Compound & Symmetry & Functional & Remark & Formation energy [eV per atom] \\
\hline
NbS$_{3}$SeW & R3m, no. 160 & r2SCAN+D3(BJ) & doubtful: it includes the strain energy of another functional's geometry & -1.02 \\
Pu2InGa & P4/mmm & PET-OMat-S (machine-learned potential) & - & -0.32 \\
AgAuPt$_{8}$ & P2/m, no. 10 & SCAN & doubtful: it includes the strain energy of another functional's geometry & 0.01 \\
AlGa$_{6}$N$_{3}$Sb$_{4}$ & Imm2, no. 44 & PET-OMAD-S (machine-learned potential) & - & 0.07 \\
Ca2ZrTaO6 & Fm-3m & HSE & - & -3.02 \\
Ca3Se2S & Pm & r²SCAN & - & -2.15 \\
AgCoCuNi & Pmm2, no. 25 & HSE & doubtful: it includes the strain energy of another functional's geometry & 0.16 \\
Nb3Cu4 & I4/mmm & r²SCAN & - & 0.16 \\